At the DFT (r2SCAN) level, NbNi3Zn2 (space group P4/mmm) shows a shear modulus of 73.6 GPa, a Young's modulus of 195 GPa, a Poisson ratio of 0.32, a density of 8.94 g/cm³, a hydrostatic bulk modulus of 182 GPa and a universal anisotropy index of 1.5.
At the DFT (r2SCAN) level, GaCuHfSc (space group F$\bar{4}$3m, No. 216) shows a log moment slope with log volume of 0.66 and a hydrostatic bulk modulus of 112 GPa.